Within r2SCAN molecular dynamics, a recoiling C atom in SiC (F-43m) (bonded to 4 Si, 184-atom cell at 0 K, kicked about 3° off [111], 68° from pointing at a bonded neighbour, on a line that passes 1.6 Å from the Si atom 3.2 Å ahead) (remark: not checked against measurements) is found to have an energy stored in the relaxed damage (after a recoil of 20.6 eV) of 6.45 eV, an energy stored in the relaxed damage (after a recoil of 22.6 eV) of 11.46 eV and an energy stored in the relaxed damage (after a recoil of 24.8 eV) of 11.46 eV.